{"compound": "the reaction SiF2* → SiF* + F* on Ru(0001)", "method": "harmonic transition-state theory on r2SCAN+rVV10//rev-vdW-DF2", "remark": "the same calculation in rev-vdW-DF2 missed its lab check on barriers", "log10 of the forward rate constant in s⁻¹ (200 °C)": 1.6, "log10 of the forward rate constant in s⁻¹ (300 °C)": 3.5, "log10 of the forward rate constant in s⁻¹ (400 °C)": 4.9, "log10 of the backward rate constant in s⁻¹ (300 °C, per site at unit coverages)": 8.0, "log10 of the reaction probability per collision from the gas (300 °C)": 0.0}